| formula | symmetry | method | permittivity at 633 nm (ε1) | permittivity at 633 nm (ε2) |
|---|---|---|---|---|
| SrLa4Ag5 | P4/mmm | DFT (r2SCAN) | -3.0 | 11 |
| LiMgPdSn-type MnFeCoGe | - | DFT (r2SCAN) | 4.5 | 20 |
| ScPd6Au5 | Immm | DFT (r2SCAN) | -3.1 | 23 |
| Y2MgCu3 | P-3m1 | DFT (r2SCAN) | -5.5 | 9.4 |
| W2MoCoB3 | Cmcm | DFT (r2SCAN) | 0.85 | 29 |
| ScPdCuSi2 | I-4m2 | DFT (r2SCAN) | 0.79 | 15 |
| SrCu6Ga4 | P-6m2 | DFT (r2SCAN) | -14 | 13 |
| 1T-zirconium ditelluride | P-3m1 | r2SCAN+rVV10 | -2.2 | 8.7 |
| Ca6Ag16P | Im-3m | DFT (r2SCAN) | -12 | 9.8 |
| NiRh2S2 | Ibam | DFT (r2SCAN) | -4.2 | 35 |
| Eu2Pt2O7 | Fd-3m | DFT (r2SCAN) | 7.5 | 0.70 |
| MoSi2-type Ti2Pd | I4/mmm | DFT (r2SCAN) | -5.5 | 27 |